Calculated properties

ZrCoH3 [Cmcm, #63], (100) facet, 5.3-Å-thick slab by DFT (PBEsol) -> DOS within ~0.2 eV of E_F 0.428 states/eV per atom, spin polarization near E_F -2.77 %, largest single-site spin moment (m_max) 0.796 μB
LuIn2GaO6 [R3], Cl substituting for O (site 1 of 2), 1 in 24 by DFT (PBE) -> a-axis lattice constant 5.514 Å, unit-cell parameter c 14.79 Å, avg. dopant–NN distance (4 neighbors) 2.537 Å, per-atom volume change ΔV/V_0 3.615 %
FeB-type HfSi [Pnma, #62], (100) facet, 13.6-Å-thick slab by DFT (PBE) (remark: doubtful: it includes the strain energy of another functional's geometry) -> specific surface energy 2.51 J/m2
ordered Ga0.5Al0.5As0.5Sb0.5 [P3m1, #156], (11-20) facet, 8.5-Å-thick slab by DFT (PBE) -> VBM depth below vacuum 5.08 eV
Sn2PtS3Se3 [Cm, #8] by PET-OMat-S (machine-learned potential) (remark: doubtful: it includes the strain energy of another functional's geometry) -> ΔH_f -0.35 eV/atom
β-BiF3, (010) facet, 7.2-Å-thick slab by DFT (PBEsol) -> specific surface energy 0.34 J/m2
ThSi [P6_3/mmc, #194], neutral Th monovacancy, 32-atom supercell, Si-rich conditions by r2SCAN+SOC (remark: doubtful: it includes the strain energy of another functional's geometry) -> E_form 4.87 eV
ordered Si1.5Ge1.5N4 [C2, #5] by DFT (PBE) -> average distance between Ge and its 4 nearest neighbours 1.860 Å, average distance between Si and its 4 nearest neighbours 1.759 Å
Ni6MoSi6 [P6/mmm], (10-11) surface, 3.7 Å film by DFT (PBE) -> specific surface energy 1.66 J/m2
NiPS3 [C2/m] by PBE+D3(BJ) (remark: not the ground state) -> mean atomic volume 17.7 Å³ per atom
Ti5CN4 [C2/m, #12], neutral N monovacancy (site 1 of 2), 30-atom cell, chemical potentials of the pure elements by DFT (PBEsol) -> E_form 2.83 eV
In6Al2Sb5As3 [C2] by DFT (PBE) -> mean atomic volume 32.2 Å³ per atom